Relaxed structures from a DFT study of the aqueous equilibrium [V(H2O)6]³⁺ + H2PO4⁻ ⇌ [V(H2PO4)(H2O)5]²⁺ + H2O; ligand, in any protonation state: phosphate

They can include metastable forms and fragments. Learned potentials proposed many of the starting structures.

A dissolved species (12 H, 9 O, 1 P and 1 V atoms, charge +2, triplet), relaxed in B3LYP-D4 in a continuum of water:
23
pbc="F F F"
V 0.586 -0.403 -0.341
O -0.057 0.8 1.018
P -1.503 1.152 1.409
O -1.933 2.153 0.241
O -2.408 -0.019 1.553
O -1.492 1.972 2.758
O -0.681 0.421 -1.741
O 1.249 -1.789 -1.677
O 1.965 -1.202 0.955
O -0.887 -1.726 0.14
O 2.023 0.916 -0.914
H -2.865 2.434 0.246
H -0.96 2.788 2.759
H -1.211 1.187 -1.44
H -1.297 -0.18 -2.194
H 0.737 -2.033 -2.467
H 2.192 -1.907 -1.882
H 2.028 -0.806 1.842
H 1.983 -2.167 1.077
H -0.624 -2.557 0.572
H -1.601 -1.306 0.698
H 1.821 1.645 -1.525
H 2.935 0.627 -1.087

A dissolved species (12 H, 9 O, 1 P and 1 V atoms, charge +2, triplet), relaxed in B3LYP-D4 in a continuum of water:
23
pbc="F F F"
V 0.366 0.236 0.739
O -0.096 0.307 -1.222
P -1.017 -0.526 -2.068
O -2.126 0.3 -2.811
O -0.122 -1.228 -3.154
O -1.812 -1.551 -1.235
O 0.978 0.254 2.725
O -0.749 -1.261 0.973
O 1.543 1.931 0.527
O -1.175 1.571 1.075
O 2.041 -0.884 0.329
H -1.816 0.92 -3.497
H -0.584 -1.767 -3.822
H -1.448 -1.565 -0.23
H 0.735 1.022 3.272
H 0.783 -0.534 3.26
H -0.414 -2.027 1.468
H 2.509 1.887 0.616
H 1.344 2.594 -0.155
H -1.523 1.649 1.98
H -1.947 1.504 0.487
H 1.967 -1.596 -0.329
H 2.562 -1.237 1.071

A dissolved species (14 H, 10 O, 1 P and 1 V atoms, charge +2, triplet), relaxed in B3LYP-D4 in a continuum of water:
26
pbc="F F F"
V -0.131 0.449 -0.586
O 0.896 -0.912 0.435
P 0.567 -1.866 1.58
O 1.679 -2.988 1.671
O -0.771 -2.514 1.527
O 0.748 -0.923 2.864
O -1.07 2.349 -0.836
O 0.977 -0.657 -2.043
O -1.194 0.412 -2.448
O -1.841 -0.604 -0.025
O 1.543 1.684 -0.807
O -0.25 1.283 1.397
H 2.595 -2.669 1.76
H 0.44 -1.294 3.71
H -2.034 2.378 -0.707
H -0.712 3.084 -0.311
H 1.307 -0.17 -2.818
H 1.744 -1.093 -1.635
H -1.266 -0.464 -2.864
H -2.087 0.797 -2.474
H -1.658 -1.396 0.55
H -2.44 -0.897 -0.731
H 1.622 2.417 -0.174
H 2.411 1.247 -0.826
H -1.114 1.642 1.659
H 0.042 0.705 2.131

A dissolved species (12 H, 9 O, 1 P and 1 V atoms, charge +2, triplet), relaxed in B3LYP-D4 in a continuum of water:
23
pbc="F F F"
V 0.226 -0.571 -0.498
O 0.649 0.714 0.876
P -0.266 1.402 1.904
O -1.033 2.471 0.997
O -1.179 0.493 2.646
O 0.621 2.202 2.937
O 1.816 0.044 -1.646
O -1.093 0.745 -1.346
O 1.481 -1.94 0.323
O -0.228 -1.823 -2.038
O -1.299 -1.322 0.649
H -1.328 1.527 -0.805
H 1.212 -2.455 1.103
H -1.428 -0.811 1.496
H -1.101 -2.247 -2.109
H 2.447 0.669 -1.247
H -1.752 2.96 1.437
H -0.919 1.062 -2.25
H 1.65 0.354 -2.554
H 2.034 -2.514 -0.235
H 0.428 -2.426 -2.428
H -2.173 -1.394 0.227
H 1.235 2.859 2.559

A dissolved species with 12 outer waters (36 H, 21 O, 1 P and 1 V atoms, charge +2, triplet), relaxed in B3LYP-D4 in a continuum of water:
59
pbc="F F F"
V 0.326 -0.789 0.702
O 0.717 0.741 1.838
P -0.192 1.601 2.729
O -1.041 2.456 1.69
O -1.074 0.814 3.651
O 0.71 2.583 3.549
O 1.728 -0.12 -0.618
O -1.239 0.284 -0.14
O 1.788 -1.879 1.599
O -0.093 -2.278 -0.539
O -1.034 -1.493 2.114
H -1.336 1.189 0.218
H 1.544 -2.463 2.334
H -1.131 -0.831 2.843
H -0.982 -2.373 -1.005
H 2.093 0.793 -0.448
H -1.944 2.841 2.001
H -1.333 0.315 -1.139
H 1.521 -0.165 -1.59
H 2.483 -2.353 1.034
H 0.596 -2.782 -1.06
H -1.944 -1.598 1.734
H 1.545 2.932 3.065
O 3.523 -3.096 0.096
H 2.988 -3.301 -0.71
H 4.225 -2.498 -0.202
O 1.166 -0.174 -3.247
H 1.469 -0.994 -3.71
H 1.584 0.564 -3.715
O -3.792 0.879 3.542
H -2.809 0.781 3.591
H -4.076 0.213 2.897
O -2.401 -2.39 -1.775
H -2.959 -2.147 -1.006
H -2.261 -1.545 -2.255
O -3.344 -1.404 0.692
H -4.238 -1.217 1.015
H -2.969 -0.549 0.402
O -3.327 3.316 2.455
H -3.898 3.539 1.703
H -3.683 2.465 2.824
O 2.563 2.389 -0.205
H 3.228 2.698 -0.839
H 1.721 2.871 -0.435
O 1.733 -3.64 -1.896
H 1.528 -4.585 -1.979
H 1.848 -3.305 -2.819
O -1.483 0.083 -2.745
H -0.545 0.01 -3.058
H -1.898 0.78 -3.274
O 0.185 3.591 -0.588
H -0.282 3.264 0.211
H -0.298 3.2 -1.332
O 2.841 3.368 2.346
H 2.804 3.033 1.414
H 2.905 4.333 2.271
O 1.979 -2.531 -4.384
H 1.397 -2.893 -5.071
H 2.868 -2.535 -4.774
